Formula; Case; Functional; Result
gas-phase ligand exchange Ti(N(CH3)2)3Cp + Al(CH3)3 → Ti(N(CH3)2)2(CH3)Cp + Al(N(CH3)2)(CH3)2; -; ωB97X-D3(BJ); "Ti-C distance (new bond in the first product) 2.12 Å; Ti-C Mayer bond order (new bond in the first product) 1.16; Hirshfeld charge on the Ti in the first product 0.41 e; Al-N distance (new bond in the second product) 1.78 Å; Al-N Mayer bond order (new bond in the second product) 1.14; Hirshfeld charge on the Al in the second product 0.57 e"
gas-phase ligand exchange Ti(CH3)2CpCl + Al(CH3)3 → Ti(CH3)3Cp + Al(CH3)2Cl; -; ωB97X-D3(BJ); "Ti-C distance (new bond in the first product) 2.08 Å; Ti-C Mayer bond order (new bond in the first product) 1.12; Hirshfeld charge on the Ti in the first product 0.44 e; Al-Cl distance (new bond in the second product) 2.11 Å; Al-Cl Mayer bond order (new bond in the second product) 1.14; Hirshfeld charge on the Al in the second product 0.58 e"
transition state for the gas-phase ligand-exchange reaction Ti(CH₃)Cl₃ + AlCl₃ → TiCl₄ + Al(CH₃)Cl₂; singlet path; ωB97X-D3(BJ); "Ti-C distance (breaking bond) 2.08 Å; Ti-C Mayer bond order (breaking bond) 1.03; Al-Cl distance (breaking bond) 2.10 Å; Al-Cl Mayer bond order (breaking bond) 1.14; Ti-Cl distance (forming bond) 3.19 Å; Ti-Cl Mayer bond order (forming bond) 0.14"
transition state for the gas-phase ligand-exchange reaction Ti(CH₃)Cl₃ + SiH₂I₂ → TiCl₃I + SiH₂ICH₃; singlet path; ωB97X-D3(BJ); "Ti-C distance (breaking bond) 2.35 Å; Ti-C Mayer bond order (breaking bond) 0.48; Si-I distance (breaking bond) 2.56 Å; Si-I Mayer bond order (breaking bond) 0.80; Ti-I distance (forming bond) 2.80 Å; Ti-I Mayer bond order (forming bond) 0.63"